Simulation summary

According to r2SCAN, Mo₂Li₂O₇ [C2/m] has a volume per atom of 13.1 Å^3/atom.

According to PBEsol, CaTe₃ [P4/mmm] has a volume per atom of 31.6 Å^3/atom.